Computed values

A (11-20) slab of titanium molybdenum aluminum carbide TiMoAlC (P63mc, #186) (6.0 Å slab) was studied in r²SCAN, where its E_surf equals 2.68 J m-2.
Pt_Rh in TaRh2Zn intermetallic (I4/mmm, #139) (1 out of 16) was studied in LDA, where its DOS near EF (about ±0.4 eV) equals 0.352 states/eV per atom.
Within PET-OMat-S (machine-learned potential), monoclinic AlNbO4 (C2/m, #12) is found to have a volume per atom of 12.2 A^3/atom.
Mn_Ag (next to 3 Ag and 5 Te) in Ag2Te2Se (P-1, #2) (1 out of 12) was studied in r²SCAN (remark: doubtful: the moment doesn't fit the electron count, so bands are partly filled on this k-mesh), where its calculated E_LUMO − E_HOMO equals 0.000 eV.
Within HSE06+D3(BJ), ThBrCl (P21/m, #11) is found to have a DOS near EF (about ±0.4 eV) of 0.316 states/eV per atom.
Within rev-vdW-DF2, Zn2In4Se7S (Pm, #6) is found to have an average distance from S to its 3 nearest neighbors of 2.593 angstrom and an average distance from Se to its 3 nearest neighbors of 2.623 angstrom.
Tl_I[0] (next to 1 Fr and 5 Tl) in francium thallium iodide FrTl3I4 (Cmmm, #65) (32-atom supercell, referenced to the pure elements) was studied in PBEsol, where its ΔEf equals 3.56 eV.
Within SCAN+rVV10, a (100) slab of ZrIn2Al intermetallic (I4/mmm, #139) (6.2 Å slab) is found to have a DOS near EF (about ±0.2 eV) of 0.622 states/eV per atom.